SrSnSe$_{2}$ (space group R$\bar{3}$m, rhombohedral) by DFT-HSE06 => calculated bandgap energy 1.59 eV
V$_{6}$CoPt (space group Pm$\bar{3}$, cubic) by DFT-r2SCAN => volume 13.1 A^3/atom